rev-vdW-DF2 predicts that Ti(NMe2)4 adsorbed on W(110), with half a layer of O in threefold hollows (2×1) (intact molecule, surface coverage 0.88 nm^-2) (remark: not checked against measurements; at best metastable, as a reacted form is lower in r2SCAN+rVV10) has an E_ads (negative for stable adsorption) of -1.48 eV. ωB97X-D3(BJ) gives the gas-phase ligand exchange Ni(CH2CHCH2)Cp + In(CH3)3 → Ni(CH3)Cp + In(CH2CHCH2)(CH3)2 a Ni–C internuclear separation for the new bond in the first-listed product of 1.95 Å, a first-product Mayer bond order for the newly created Ni–C bond of 1.05, a Hirshfeld stockholder charge on the first product's nickel atom of 0.28 e, an interatomic distance R(In-C) of the newly created bond in the second product of 2.18 Å, a Mayer bond index for the In-C bond formed in the second product of 1.17 and a Hirshfeld charge at the In center of the second product of 0.56 e. BEEF-vdW on rev-vdW-DF2 geometries predicts that an ordered monolayer of C6H6O (R-OH → RO* + H*, R = phenyl, H* on a surface anion) on bare rutile SnO2(110) (2.33 molecules per nm², 1 per cell) (remark: not checked against measurements; sensitive to the slab's thickness) has a reaction energy per molecule relative to the uncoated surface and gas-phase molecules (negative = favorable) of -1.68 eV. DD-PBE0 on HSE06 geometries gives Be on Ga's site next to P on N's site in wurtzite GaN [P63mc] (charge 0, spin 1/2, about Cs symmetry, nucleus: N with 1 Be at 1.74 Å and 3 Ga at 1.94 to 1.97 Å, 3.02 Å from the atom with the most spin) an isotropic ¹⁴N hfcc of 9.04 MHz, a nitrogen-14 anisotropic hyperfine parameter (A∥ − a)/2 of 3.97 MHz and a Voronoi spin population of the atom of 0.075 electrons. rev-vdW-DF2 on r2SCAN+rVV10 geometries predicts that one He atom in amorphous GeO₂ network (lowest-energy site in one cell, centered 3.1 Å from the nearest atom of the pristine glass, shortest contact He–O 3.09 Å) (remark: not checked against measurements; a learned potential made the glass) has a dissolution energy (referenced to the free gas, negative if favorable) of -0.05 eV. r2SCAN ΔSCF on r2SCAN+rVV10 geometries predicts that a Cl atom (bonded to B; one of 2 alike) of intact adsorbed BCl3 on fluorine-terminated m-HfO₂(001) with a bridging F density of 7.6 nm⁻² (surface coverage 0.95 nm⁻²) (remark: its lab check passed, but had no case like this; one of several forms of this termination; the surface is metastable, as it has a lower form; partly dissociated, with a bond stretched by over 18%) has a Cl 2p3/2 BE (vs. E_vac of the adsorbate-free surface, one-point calibration to experiment) of 204.30 eV. r2SCAN ΔSCF predicts that an In atom (neighbours O at 2.11, 2.16, 2.17 and 2.21 Å; H at 1.77 Å; nearest metal Zn at 2.98 Å; 1.77 Å from the defect) at an O vacancy holding two H (charge 0; as two H on metals; the missing O was bonded to 1 In and 2 Zn; nearest metals Zn at 1.9 Å, In at 2.1 Å, Zn at 2.1 Å, Zn at 2.8 Å and Zn at 3.0 Å) in amorphous phase of In-Ga-Zn-O with 5:1:6 cation stoichiometry (remark: not checked against measurements; a learned potential made the glass; includes a lasting rearrangement of the glass) has an In 3d core-level binding energy shift relative to the In average in the defect-free film of -0.03 eV. r²SCAN gives K substituting for Os (K_Os) in AlOs [Pm3̄m] (remark: not checked against measurements) a K impurity formation energy, referenced to bulk K and bulk Os of 5.50 eV.